DFT results

formula & symmetry & system & functional & remark & surface formation energy [J/m^2] \\
\hline
rhombohedral Rb4BeP2(11-20) surface & R-3m, No. 166 & 14.4 Å film & r2SCAN+SOC & doubtful: it includes the strain energy of another functional's geometry & 0.32 \\
orthorhombic HfCrP(0 0 1) surface & Pnma, No. 62 & 11.2 Å film & vdW-DF-cx & doubtful: it includes the strain energy of another functional's geometry & 2.62 \\
orthorhombic ScZrGe4(0 1 0) surface & Amm2, No. 38 & 3.8 Å film & r2SCAN & - & 1.38 \\
rhombohedral Mg2Cd3S5(11-20) surface & R-3m, No. 166 & 5.6 Å film & HSE06 & doubtful: it includes the strain energy of another functional's geometry & 0.89 \\
orthorhombic YMn2PN(1 0 0) surface & Cmcm, No. 63 & 7.1 Å film & PET-OMat-S (machine-learned potential) & - & 1.78 \\
tetragonal CsAgCdTe2(1 0 0) surface & I-4m2, No. 119 & 4.6 Å film & PET-OMAD-S (machine-learned potential) & - & 0.27 \\
MnFe2Co & P-6m2 & (11-20) surface, 6.1 Å film & vdW-DF-C09 & doubtful: it includes the strain energy of another functional's geometry & 3.76 \\
cubic MgPtCuIn(1 1 0) surface & F-43m, No. 216 & 9.0 Å film & SevenNet-0 (machine-learned potential) & - & 0.69 \\
Cu4Zn3Al2 & P-3m1 & (10-10) surface, 3.6 Å film & r2SCAN+rVV10 & doubtful: it includes the strain energy of another functional's geometry & 1.67 \\
ScTi2Zn6 & P6/mmm & (10-10) surface, 6.4 Å film & HSE06 & doubtful: it includes the strain energy of another functional's geometry & 1.70 \\
tetragonal MoIr(1 1 0) surface & P4/mmm, No. 123 & 9.7 Å film & MACE-MPA-0 (machine-learned potential) & - & 3.15 \\
tetragonal Cs2PbCl2Br2(1 0 0) surface & I4/mmm, No. 139 & 5.6 Å film & LDA & doubtful: it includes the strain energy of another functional's geometry & 0.15 \\
Hf2Nb2CN2 & Imm2 & (010) surface, 11.2 Å film & r2SCAN & - & 1.71 \\
tetragonal CePdAl3(1 0 0) surface & - & 8.5 Å film & MS-PBEl & doubtful: it includes the strain energy of another functional's geometry & 1.45 \\
cubic ZrAu2Ga(1 1 0) surface & Fm-3m, No. 225 & 7.0 Å film & GAM & - & 1.12 \\
Pd3Ni & I4/mmm & (100) surface, 7.6 Å film & LDA & doubtful: it includes the strain energy of another functional's geometry & 2.19 \\
scheelite GdNbO4(1 0 1) surface & - & 4.7 Å film & r2SCAN+SOC & doubtful: it includes the strain energy of another functional's geometry & 1.16 \\
tetragonal ZrRh5In4(1 1 0) surface & P4/mmm, No. 123 & 9.2 Å film & HSE06 & doubtful: it includes the strain energy of another functional's geometry & 1.25 \\
cubic AuNiSb(1 1 0) surface & F-43m, No. 216 & 8.5 Å film & r2SCAN & - & 0.92 \\
hexagonal SrAl(10-10) surface & P63/mmc, No. 194 & 3.9 Å film & PBEsol & - & 0.81 \\
rhombohedral LuTlPo2(11-20) surface & R-3m, No. 166 & 6.6 Å film & PET-MAD-S 1.6 (machine-learned potential) & - & 0.56 \\
trigonal CoNi2(0001) surface & P-3m1, No. 164 & 18.0 Å film & PBEsol & - & 2.22 \\
tetragonal Nb2MnPd(1 1 0) surface & P4/mmm, No. 123 & 6.1 Å film & BLYP & doubtful: it includes the strain energy of another functional's geometry & 1.54 \\
triclinic InGaB2As4(0 1 0) surface & P1, No. 1 & 5.5 Å film & r2SCAN & - & 0.68 \\
tetragonal Y2Ni2Sn(1 0 0) surface & P4/mbm, No. 127 & 3.6 Å film & WC & doubtful: it includes the strain energy of another functional's geometry & 1.66 \\
NaPdTl2F6 & I4/mmm & (100) surface, 11.9 Å film & PET-MAD-S 1.6 (machine-learned potential) & - & 0.39 \\
hexagonal InVSe2(11-20) surface & P-6m2, No. 187 & 9.8 Å film & HISS & doubtful: it includes the strain energy of another functional's geometry & 0.55 \\
MnNi2Zn & Fm-3m & (110) surface, 4.0 Å film & HSE06 & doubtful: it includes the strain energy of another functional's geometry & 1.62 \\
monoclinic Pb2Sn2SeTe3(0 1 0) surface & C2/m, No. 12 & 6.7 Å film & r2SCAN+rVV10 & doubtful: it includes the strain energy of another functional's geometry & 0.60 \\
YIr2GaSi & P4/nmm & (100) surface, 10.2 Å film & r2SCAN & - & 1.79 \\
trigonal MgPbSnSe3(11-20) surface & P3m1, No. 156 & 4.1 Å film & WC & doubtful: it includes the strain energy of another functional's geometry & 0.24 \\
PtNi4Cu4 & I4/mmm & (100) surface, 15.2 Å film & PBEsol & - & 2.39 \\